Na interstitial in a-Al₃O₃N, E_F at midgap by r2SCAN+rVV10 on r2SCAN geometries (remark: not checked against measurements; a learned potential made the glass) -> most stable charge state 1 e
an extra Li atom in amorphous ZrO2, Fermi level at mid-gap by r2SCAN+rVV10 on r2SCAN geometries (remark: not checked against measurements; a learned potential made the glass) -> most stable charge state 1 e
interstitial Cu atom in OSG (SiCOH) with two methyl groups per three Si atoms, E_F at midgap by DD-PBE0 on r2SCAN geometries (remark: not checked against measurements; the glass is a bond-switching model) -> most stable charge state 1 e
Zn interstitial in a-Si₃N₄, E_F at midgap by DD-PBE0 on r2SCAN geometries (remark: not checked against measurements; a learned potential made the glass; no lower charge was tried; the guest binds to a flaw of the glass in some cells) -> most stable charge state 0.00 e
interstitial Rb atom in OSG (SiCOH) with two methyl groups per three Si atoms, E_F at midgap by r²SCAN (remark: not checked against measurements; the glass is a bond-switching model) -> most stable charge state 1 e
an extra Cu atom in amorphous Zn2SiO4, Fermi level at mid-gap by r2SCAN+rVV10 on r2SCAN geometries (remark: not checked against measurements; a learned potential made the glass) -> most stable charge state 1 e
one excess K atom in amorphous Si-rich silicon nitride (SiN) hydrogenated to 13 at.% H, E_F at midgap by HSE06 on r2SCAN geometries (remark: not checked against measurements; the glass is a bond-switching model) -> most stable charge state 1 e
hexagonal Ga1 N1 (space group P6₃mc), substitutional H on the N site at a pure-edge threading dislocation (b = a), Burgers vector 1/3⟨11-20⟩, line along [0001], glide plane (1-100), core structure: 5/7 ring, one defect per 10.4 Å of line by HSE06 on r2SCAN geometries (remark: not checked against measurements) -> ground-state charge of the core-segregated defect, Fermi level 51% of the gap above the valence band edge 0.00 e, ground-state charge of the defect in bulk material away from the dislocation, Fermi level 51% of the gap above the valence band edge 2 e, +2/0 charge-state transition energy in the bulk crystal, away from the dislocation, referenced to the bulk valence band edge 2.28 eV
extra Mo atom in organosilicate glass (SiCOH), CH₂ bridge fraction 25%, E_F at midgap by PBEsol on r2SCAN geometries (remark: not checked against measurements; the glass is a bond-switching model; no lower charge was tried; this method may prefer other sites) -> most stable charge state 0.00 e
interstitial Al in a-SiCN:H with 39 at.% H, E_F at midgap by r2SCAN+rVV10 on r2SCAN geometries (remark: not checked against measurements; the glass is a bond-switching model) -> most stable charge state 1 e
extra La atom in OSG (SiCOH) with a CH3:Si ratio of 1:3, E_F at midgap by DD-PBE0 on r2SCAN geometries (remark: not checked against measurements; the glass is a bond-switching model; a higher charge may be more stable) -> most stable charge state 1 e
one Li atom dissolved in the fluorosilicate dielectric (SiOF) with 7% F, E_F at midgap by r2SCAN+rVV10 on r2SCAN geometries (remark: not checked against measurements; the glass is a bond-switching model) -> most stable charge state 1 e
Sb interstitial in a-SiO₂, E_F at midgap by HSE06 on r2SCAN geometries (remark: not checked against measurements; a learned potential made the glass) -> most stable charge state 0.00 e
extra lithium atom in a borosilicate glass with four B to 15 Si atoms, E_F at midgap by PBEsol on r2SCAN geometries (remark: not checked against measurements; the glass is a bond-switching model) -> most stable charge state 1 e
isolated La atom dissolved in a-SiOC (9% C, no H), E_F at midgap by DD-PBE0 on r2SCAN geometries (remark: not checked against measurements; the glass is a bond-switching model) -> most stable charge state 1 e
Si (space group Fd-3m), Al on Si's site at the Frank partial of interstitial type, Burgers vector 1/3⟨111⟩, line along ⟨110⟩, fault plane (111), core structure: 5/7 ring, with every atom fourfold, one defect per 15.4 Å of line by HSE06 on r2SCAN geometries (remark: not checked against measurements) -> most stable charge state at the dislocation core with the Fermi level at mid-gap -1 e, lowest-formation-energy charge state in the bulk crystal, E_F at midgap -1 e, Fermi level above the bulk VBM at which the defect at the core changes between charge states +1 and 0 0.40 eV, Fermi level above the bulk VBM at which the defect at the core changes between charge states 0 and -1 0.46 eV